Computed values

Crystal, Symmetry, System, Functional, Substitution energy E_sub [eV]
AgCu₆In, "P6̄m2, hexagonal", "substitutional Mn impurity at the Cu site (site 1 of 2), 1/18 substitution", DFT (PBEsol), 0.65